According to HSE, C substituting for O in A-type La2O3 (charge 0, spin 1, on the O site with 6 La at a mean 2.73 Å, about C2h symmetry, nucleus: La with 6 O at 2.34 to 2.74 Å and 1 C at 2.80 Å, 2.8 Å from the atom with the most spin, mean of 2 alike) (remark: the isotropic part lacks core polarization) has a principal ¹³⁹La hyperfine value (smallest in size) of 2.80 MHz, a principal ¹³⁹La hyperfine value (middle in size) of 4.74 MHz and a principal ¹³⁹La hyperfine value (largest in size) of 25.9 MHz.